Crystal; Space group; System; Theory; Remark; Result
tungsten interstitial in amorphous Si2N2O; -; charge +2, Fermi level at mid-gap, mean over cells' lowest sites; r2SCAN+rVV10 on r2SCAN geometries; "not checked against measurements; a learned potential made the glass; the guest binds to a flaw of the glass in some cells"; "solution energy with bulk tungsten as the reference state 4.94 eV; solution energy relative to an isolated W atom -3.41 eV"
Al3Ni2; P-3m1, #164; Sb(Ni) defect; PBEsol on r2SCAN geometries; "not checked against measurements; may not be converged with the cell's size"; defect formation energy of dissolved Sb, chemical potentials fixed by bulk Sb and bulk Ni 3.40 eV
VN; P-6m2, #187; Cd(N) defect, rich limits set by the pure elements or spontaneous vacancies, ignoring other compounds; r2SCAN meta-GGA; "not checked against measurements; a structure wasn't relaxed in its final electronic state"; "solution energy of Cd under V-rich conditions, relative to bulk Cd 10.51 eV; solution energy of Cd under N-rich conditions, relative to bulk Cd 13.22 eV"
La2Si2O7 glass; -; one H2 molecule, at one cell's lowest site, centred 2.95 Å from the nearest atom of the undisturbed glass, closest contact H to O 2.68 Å; rev-vdW-DF2 on r2SCAN+rVV10 geometries; "not checked against measurements; a learned potential made the glass"; E(host + dissolved gas) − E(host) − E(free gas) -0.21 eV
Hf; P6_3/mmc, #194; Sc(Hf) defect; RPBE on r2SCAN geometries; not checked against measurements; E_sol(Sc) vs. bulk Sc -0.09 eV
AlV2C; P6_3/mmc, #194; K(Al) defect; PBEsol on r2SCAN geometries; not checked against measurements; defect formation energy of dissolved K, chemical potentials fixed by bulk K and bulk Al 5.79 eV
NiSi2; Fm-3m, #225; Ru(Ni) defect, rich limits set by the pure elements or spontaneous vacancies, ignoring other compounds; PBEsol on r2SCAN geometries; not checked against measurements; "solution energy of Ru under Ni-rich conditions, relative to bulk Ru -0.41 eV; solution energy of Ru under Si-rich conditions, relative to bulk Ru -1.77 eV"
ZrB2; P6/mmm, #191; Mg(i) defect; r2SCAN meta-GGA; "not checked against measurements; may not be converged with the cell's size; it pushes an atom of B off its site"; E_sol(Mg) vs. bulk Mg 10.14 eV
As2Se3 glass; -; one triplet O2 molecule, at one cell's lowest site, centred 2.86 Å from the nearest atom of the undisturbed glass, closest contact O to Se 3.15 Å; rev-vdW-DF2 on r2SCAN+rVV10 geometries; "not checked against measurements; a learned potential made the glass; the search can miss sites where the gas takes an electron or reacts"; E(host + dissolved gas) − E(host) − E(free gas) -0.15 eV
ZrSi2; Cmcm; Re on Zr's site; PBEsol on r2SCAN geometries; not checked against measurements; defect formation energy of dissolved Re, chemical potentials fixed by bulk Re and bulk Zr 3.34 eV
CaMgSi2O6 glass; -; one Ar atom, at one cell's lowest site, centred 2.59 Å from the nearest atom of the undisturbed glass, closest contact Ar to O 2.83 Å; r2SCAN on r2SCAN+rVV10 geometries; "not checked against measurements; a learned potential made the glass"; E(host + dissolved gas) − E(host) − E(free gas) 0.55 eV
cobalt interstitial in amorphous Y2Si2O7; -; charge 0, mean over cells' lowest sites; DD-PBE0 on r2SCAN geometries; "not checked against measurements; a learned potential made the glass; the glass settled further in some cells"; solution energy relative to an isolated Co atom -0.43 eV
Ta2C; P-3m1, #164; Cr(i) defect; r2SCAN meta-GGA; not checked against measurements; E_sol(Cr) vs. bulk Cr 5.45 eV
Al2Pt; Fm-3m, #225; W(Pt) defect; PBEsol on r2SCAN geometries; not checked against measurements; defect formation energy of dissolved W, chemical potentials fixed by bulk W and bulk Pt 4.98 eV
Al3Ru2; I4/mmm, #139; Fe(Ru) defect, rich limits set by the pure elements or spontaneous vacancies, ignoring other compounds; optB86b-vdW on r2SCAN geometries; not checked against measurements; "solution energy of Fe under Ru-rich conditions, relative to bulk Fe 1.24 eV; solution energy of Fe under Al-rich conditions, relative to bulk Fe -0.43 eV"
ZrSiO4 glass; -; one N2 molecule, at one cell's lowest site, centred 2.25 Å from the nearest atom of the undisturbed glass, closest contact N to O 2.49 Å; r2SCAN on r2SCAN+rVV10 geometries; "not checked against measurements; a learned potential made the glass"; E(host + dissolved gas) − E(host) − E(free gas) 0.59 eV